Simulation summary

At the learned potential, on a structure that it relaxed and DFT didn't level, the MnFeB2(1 1 1) surface (space group Amm2) (slab: large) shows an E_ads(H) from an ML potential on its own relaxed geometry without DFT relaxation of -0.41 eV, an adsorption energy of CO predicted by a machine-learned interatomic potential on its own optimized structure, with no DFT optimization of -1.30 eV and a H adsorption energy minus CO adsorption energy from a machine-learned potential (geometry optimised with that potential, not DFT) of 0.89 eV.
According to learned potential, on a structure that it relaxed and DFT didn't, the SrPd6As4(10-10) surface (space group P-6m2) has an E_ads(H) from an ML potential on its own relaxed geometry without DFT relaxation of -0.09 eV, an adsorption energy of CO predicted by a machine-learned interatomic potential on its own optimized structure, with no DFT optimization of -1.18 eV and a H adsorption energy minus CO adsorption energy from a machine-learned potential (geometry optimised with that potential, not DFT) of 1.08 eV.
According to learned potential, on a structure that it relaxed and DFT didn't, the (001) surface of HfZr4N5 (space group I4/m) has an E_ads(H) from an ML potential on its own relaxed geometry without DFT relaxation of -0.33 eV, an adsorption energy of N2 predicted by a machine-learned interatomic potential on its own optimized structure, with no DFT optimization of -0.31 eV and a H adsorption energy minus N2 adsorption energy from a machine-learned potential (geometry optimised with that potential, not DFT) of -0.03 eV.
At the learned potential, on a structure that it relaxed and DFT didn't level, the HfBeBi(0 1 0) surface (space group Cmcm) shows an E_ads(H) from an ML potential on its own relaxed geometry without DFT relaxation of 0.06 eV, an E_ads(O) from an ML potential on its own relaxed geometry without DFT relaxation of -0.15 eV and an adsorption energy of H relative to that of O from a machine-learned potential, on a structure relaxed with that potential rather than DFT of 0.20 eV.